Simulation summary

| compound | space group | method | result |
|---|---|---|---|
| quaternary Heusler MnCoNiSn | - | r²SCAN | C11 217 GPa; C12 123 GPa; C44 110 GPa |
| K4Au6S5 | P-62c | r2SCAN+rVV10 | C11 37.3 GPa; C12 21.4 GPa; C13 22.1 GPa; C33 37.7 GPa; C44 12.3 GPa |